First-principles data

formula, symmetry, system, functional, remark, result
GeGa2Te4, -, two-dimensional crystal, PBEsol, -, avg. NN distance r_NN 2.775 Å; z_max − z_min of the atomic positions 10.03 Å; lattice parameter a 4.017 Å; average Ga-site bond length (6 nearest neighbors) 2.857 Å
MgZnSi2O6, "Cm, no. 8", "+1.5% biaxial strain in the (100) plane, other dimensions held", PBEsol, -, avg. NN distance r_NN 1.718 Å; smallest first-neighbour distance of magnesium 2.005 Å; longest Mg–X distance (X = first-shell neighbor) 2.310 Å
SnGeF8, -, sheet, PBE, -, avg. NN distance r_NN 1.852 Å; z_max − z_min of the atomic positions 3.793 Å; lattice parameter a 5.664 Å; average Ge-site bond length (6 nearest neighbors) 1.852 Å
W5GeSi9, Imm2, "-3.6% uniaxial strain along [010], other dimensions held", PBEsol, -, avg. NN distance r_NN 2.575 Å; smallest first-neighbour distance of tungsten 2.559 Å; longest W–X distance (X = first-shell neighbor) 2.672 Å
TaMo3S7Te, Cm, "-1.5% biaxial strain in the (100) plane, other dimensions held", r2SCAN+D3(BJ), -, avg. NN distance r_NN 2.426 Å; smallest first-neighbour distance of sulfur 2.386 Å; longest S–X distance (X = first-shell neighbor) 2.443 Å
Bi2ScAlO6, "C2/m, no. 12", on the lattice of Bi2FeAlO6, PBEsol, -, avg. NN distance r_NN 1.942 Å; average Sc-site bond length (6 nearest neighbors) 1.944 Å
GeCdSeTe, P-6m2, on the lattice of GeZnSeTe, rev-vdW-DF2, -, avg. NN distance r_NN 2.719 Å; average Cd-site bond length (4 nearest neighbors) 2.775 Å
Ba2HfZrO6, "P4/mmm, no. 123", on the lattice of Sr2HfZrO6, PBEsol, -, avg. NN distance r_NN 2.227 Å; average Ba-site bond length (12 nearest neighbors) 2.912 Å
Ba2Ag2PBi, P-6m2, "+1.5% biaxial strain in the (11-20) plane, other dimensions held", PBEsol, -, avg. NN distance r_NN 2.970 Å; smallest first-neighbour distance of barium 3.457 Å; longest Ba–X distance (X = first-shell neighbor) 3.688 Å
GaAlNAs, "Pmm2, no. 25", on the lattice of GaAlNP, PBE, -, avg. NN distance r_NN 2.074 Å; average As-site bond length (4 nearest neighbors) 2.350 Å
NbZr3Si4, "Pmmm, no. 47", on the lattice of NbTi3Si4, r²SCAN, -, avg. NN distance r_NN 2.609 Å; average Zr-site bond length (12 nearest neighbors) 2.776 Å
GdAg3B, "Pm-3m, no. 221", on the lattice of GdRh3B, PBEsol, -, avg. NN distance r_NN 2.254 Å; average Ag-site bond length (2 nearest neighbors) 2.082 Å
Mg2CdZnS4, "Pm, no. 6", "+2.25% biaxial strain in the (010) plane, other dimensions held", PBEsol, -, avg. NN distance r_NN 2.428 Å; smallest first-neighbour distance of zinc 2.374 Å; longest Zn–X distance (X = first-shell neighbor) 2.401 Å
HfPtSSe3, "P3m1, no. 156", +1.5% shear strain between [11-20] and [0001], PBE+D3(BJ), -, avg. NN distance r_NN 2.549 Å; smallest first-neighbour distance of selenium 2.507 Å; longest Se–X distance (X = first-shell neighbor) 2.682 Å
HfSi5N8, "I-4, no. 82", on the lattice of HfGe5N8, r²SCAN, -, avg. NN distance r_NN 1.828 Å; average Si-site bond length (4 nearest neighbors) 1.844 Å
MgReS4, P2/m, on the lattice of MnReS4, PBEsol, -, avg. NN distance r_NN 2.177 Å; average Mg-site bond length (6 nearest neighbors) 2.373 Å
Zr2SnHfO8, "I-42m, no. 121", on the lattice of Zr2SnGeO8, PBE, -, avg. NN distance r_NN 2.034 Å; average Hf-site bond length (4 nearest neighbors) 2.130 Å
HfZrSi2O8, I-4m2, "-2.4% uniaxial strain along [100], other dimensions held", PBEsol, -, avg. NN distance r_NN 1.697 Å; smallest first-neighbour distance of oxygen 1.622 Å; longest O–X distance (X = first-shell neighbor) 1.625 Å
w-BN, "P63mc, no. 186", "+1.6% biaxial strain in the (10-10) plane, other dimensions held", PBEsol, -, avg. NN distance r_NN 1.565 Å; smallest first-neighbour distance of boron 1.565 Å; longest B–X distance (X = first-shell neighbor) 1.601 Å
ordered Sn0.2Si0.3Ge0.5, "R3m, no. 160", +6.75% shear strain between [010] and [001], PBEsol, -, avg. NN distance r_NN 2.440 Å; smallest first-neighbour distance of germanium 2.394 Å; longest Ge–X distance (X = first-shell neighbor) 2.644 Å
ordered InAs0.5Sb0.5, "P-4m2, no. 115", on the lattice of In2PSb, PBE, -, avg. NN distance r_NN 2.697 Å; average As-site bond length (4 nearest neighbors) 2.667 Å
ordered Mg0.5Zn0.5O, "P3m1, no. 156", "+1.6% biaxial strain in the (0001) plane, other dimensions held", PBE, -, avg. NN distance r_NN 2.018 Å; smallest first-neighbour distance of zinc 2.025 Å; longest Zn–X distance (X = first-shell neighbor) 2.039 Å
HfSSe, -, sheet, PBE, doubtful, avg. NN distance r_NN 2.605 Å
PbCl2, "Fm-3m, no. 225", "+3% uniaxial strain along [110], other dimensions held", PBEsol, -, avg. NN distance r_NN 3.009 Å; smallest first-neighbour distance of lead 3.009 Å; longest Pb–X distance (X = first-shell neighbor) 3.049 Å